Computed values

[TASK] missing As atom with added O near the Al₂O₃-on-As-terminated-In₀.₅Ga₀.₅As(001) interface, 1.1 Å into the In0.5Ga0.5As from interface 1, the upper As-terminated (001) face of In0.5Ga0.5As against Al2O3 (remark: one site in one model; one charge is only metastable; the same calculation in HSE06 missed its lab check): Fermi level position above the In₀.₅Ga₀.₅As VBM where the stable charge state changes between +1 and 0 = 0.93 eV